Pd$_2$AgSn (P4/mmm, no. 123)
functional: TM
density of states within about 0.2 eV of the Fermi energy: 0.552 states/eV per atom
⟨v$_F$⟩: 5.139 10⁵ m/s

scheelite-type BaWO4 (I41/a)
functional: r2SCAN
cell volume per atom: 17 Å3/atom

NiCoPd$_3$Al (P$\bar{6}$m2, no. 187)
functional: r2SCAN
ΔH$_f$: -0.2 eV atom⁻¹

La$_4$ZnAg$_2$In (R$\bar{3}$m, no. 166)
functional: BEEF-vdW
ΔH$_f$: -0.3 eV atom⁻¹

La2ScGaO6 (C2/m)
functional: SevenNet-l3i5 (machine-learned potential)
cell volume per atom: 13 Å3/atom

L12 Cu$_3$Ag (Pm$\bar{3}$m, no. 221)
functional: PBEsol
cell volume per atom: 13 Å3/atom

B$_5$P$_2$AsSb$_2$ (R3m, no. 160), 12% unlike-species pairs, R3m ordering
functional: LAK
remark: doubtful: it includes the strain energy of another functional's geometry
total energy with respect to the R3m configuration with 25% unlike-atom pairs: 0.112 meV atom⁻¹

CoGaB2O6 (R-3), spins alternating (0001) planes
functional: SOGGA11
calculated energy band gap: 1.3 eV

CaLaScCu$_6$ (P6/mmm, no. 191), keeping the CaLaGdCu$_6$ lattice
functional: HSE06
density of states within about 0.4 eV of the Fermi energy: 0.562 states/eV per atom

Cs$_2$LiVI$_6$ (P$\bar{3}$m1, no. 164), +2% [0001] uniaxial strain
functional: PBEsol
cell volume per atom: 38 Å3/atom

Cu3AsTe4 (I-42m)
functional: rVV10
density of states within about 0.2 eV of the Fermi energy: 0.390 states/eV per atom

MgBi$_2$O$_6$ (P$\bar{3}$1m, no. 162)
functional: vdW-DF2
elastic tensor component C$_{44}$: 41.35 GPa
Hill-averaged Poisson ratio: 0.305
aggregate compressional wave velocity V$_P$: 4.471 km/s
shear sound speed (polycrystalline): 2.370 km/s
Debye temperature from elastic constants: 327.3 K

YFe$_3$ (R$\bar{3}$m, no. 166)
functional: SevenNet-l3i5 (machine-learned potential)
ΔH$_f$: -0.1 eV atom⁻¹

Co$_2$NiAl (Fm$\bar{3}$m, no. 225), +0.8% [111] uniaxial strain
functional: PBEsol
cell volume per atom: 11 Å3/atom

FeMnPtAu5 (Pmm2)
functional: PBEsol
bulk elastic modulus: 172 GPa

orthorhombic Ta$_3$N$_5$, (100) in-plane biaxial strain of +1%, no out-of-plane cell relaxation
functional: PBEsol
remark: doubtful
orientationally averaged effective hole mass (harmonic average): 0.528 m_e